rev-vdW-DF2 predicts that surface-bound AlH on aluminum-terminated Ni2Al3(10-11) has a minimum Al(ads)-Al(surf) bond distance of 2.60 Å and an Al-H bond length of the adsorbed species of 1.59 Å.